Calculated properties

Br6Mn2Pb (space group C2/m, #12), 2D form, layer count 1; r2SCAN+D3(BJ); electron affinity: 3.70 eV
AuGaTe3 (space group P-1, #2), (010)-oriented surface, 12.8 Å thick film; LDA; electron affinity: 4.63 eV
PdPS (space group Pbcn), sheet, 2 layers; rVV10; electron affinity: 4.86 eV
LaP2Sb (space group Cm, #8), (010)-oriented surface, 11.9 Å thick film; GGA-PBEsol; electron affinity: 4.23 eV
CdCsF5K2 (space group Immm, #71), (010)-oriented surface, 9.6 Å thick film; HSE06; electron affinity: 2.68 eV
ordered Hg0.5Zn0.5S (space group Pmn21, #31), (110)-oriented surface, 10.6 Å thick film; HSE06; electron affinity: 4.70 eV
BSe (space group Fmm2), sheet, 1 layer; revTPSS; electron affinity: 3.01 eV
MgSn3O4, sheet; GGA-PBEsol (remark: doubtful); electron affinity: 2.56 eV
AtBaH (space group P4/nmm, #129), (100)-oriented surface, 9.4 Å thick film; HSEsol; electron affinity: 1.46 eV
Pt3S4SeTe (space group R3, #146), 2D form, layer count 1; rVV10 (remark: doubtful); electron affinity: 4.20 eV
AcCFN2 (space group P21/m, #11), (010)-oriented surface, 6.2 Å thick film; HSE06; electron affinity: 1.12 eV
ordered In0.5Al0.5Cl3, S dopant on a Cl site in a sheet, site fraction 1/24; BLYP; electron affinity: 6.32 eV
MgHg2ZnTe4 (space group R3m), (11-20) surface, 4.5 Å film; vdW-DF-cx; electron affinity: 3.24 eV
H2SSeY2 (space group P-3m1, #164), (11-20)-oriented surface, 9.4 Å thick film; WC; electron affinity: 2.97 eV
orthorhombic TlO4Cl (space group Pnma), (001) surface, 3.7 Å film; HSE06; electron affinity: 2.47 eV
zinc monoxide (space group Pnma, #62), (001)-oriented surface, 7.8 Å thick film; HSE06; electron affinity: 3.19 eV [experiment: ZnO (P63mc): electron affinity = 4.5 eV]
vanadium(III) nitride (space group I41md, #109), (110)-oriented surface, 7.5 Å thick film; HSE06; electron affinity: 2.71 eV
Ga2Al2NP3 (space group P3m1), (11-20) surface, 3.7 Å film; r²SCAN; electron affinity: 3.42 eV
FrInO2 (space group I-42d, #122), (110)-oriented surface, 15.7 Å thick film; MS-PBEl; electron affinity: 2.53 eV
ordered Sn0.5Ge0.25Si0.25 (space group P21/m, #11), (001)-oriented surface, slab thickness 20.9 Å, H-passivated; r²SCAN; electron affinity: 4.05 eV
BeCd3S4 (space group I-42m, #121), (100)-oriented surface, 14.0 Å thick film; GGA-PBEsol; electron affinity: 5.40 eV
Rb2TiCl4Br2 (space group I4/mmm), (101) surface, 11.7 Å film; HISS; electron affinity: 3.97 eV
KCl3 (space group P-1), (001) surface, 22.8 Å film; PBEsol+D3(BJ); electron affinity: 4.63 eV
K2HgCl4 (space group C2/m), (010) surface, 6.2 Å film; GGA-PBEsol; electron affinity: 3.42 eV
Sc2CrH6 (space group Fm-3m), (111) surface, 11.2 Å film; r2SCAN+rVV10; electron affinity: 2.26 eV
Ga2In3P4Sb (space group R3m, #160), (11-20)-oriented surface, 8.2 Å thick film; N12-SX; electron affinity: 3.48 eV
CoAsTe (space group P213), (001) surface, 14.8 Å film; r²SCAN; electron affinity: 4.62 eV
Hg3S2Se (space group P3m1, #156), (11-20)-oriented surface, 4.2 Å thick film; r²SCAN; electron affinity: 4.25 eV
GePtTe (space group Pca21, #29), (010)-oriented surface, 6.3 Å thick film; r2SCAN+rVV10; electron affinity: 4.67 eV
AsF5ORb2 (space group I4mm, #107), (100)-oriented surface, 11.8 Å thick film; PBEsol+D3(BJ); electron affinity: 2.44 eV
Na2HOBr (space group P21/m), (010) surface, 5.6 Å film; HISS+SOC; electron affinity: 1.61 eV
S4Sb6Te5, neutral Te antisite on the S site (site 1 of 4) in a sheet, supercell of 30 atoms; HSE12 (remark: doubtful); electron affinity: 4.02 eV